{"compound": "Ag₂TeBr₄I₂", "space_group": "I4/m", "system": "constrained to the K₂TeBr₄I₂ lattice", "method": "GGA-PBEsol", "calculated band gap [eV]": 1.13}